AM05 predicts that Ca2CN2H2 (space group P-3m1) (on the lattice of Sr2CN2H2) has a bulk elastic modulus of 24 GPa.
PET-OMat-S (machine-learned potential) gives Ga4AlN2P3 (space group R3m) a bulk elastic modulus of 96 GPa.